Calculated properties

Formula & Symmetry & System & Method & Result & measured \\
\hline
UAsSe & P4/nmm & - & hybrid DFT (HSE06) & density of states within about 0.2 eV of the Fermi level 0.356 states/eV per atom; spin polarisation near the Fermi level 62.36 %; largest spin moment on one atom 2.501 μB & ordered moment 1.5 μB (ZrSiS type, for U) \\
Co3Ni3Cu & Cm & in the Co3Pt3Cu lattice & HISS & density of states within about 0.2 eV of the Fermi level 0.310 states/eV per atom; spin polarisation near the Fermi level -30.93 %; largest spin moment on one atom 2.433 μB & - \\
NbPd3Ge2 & P6_3/mmc & - & DFT (r2SCAN) & density of states within about 0.4 eV of the Fermi level 0.667 states/eV per atom & - \\
beta-GaS & P6_3/mmc & - & rev-vdW-DF2 & electron effective mass 0.18 electron masses & - \\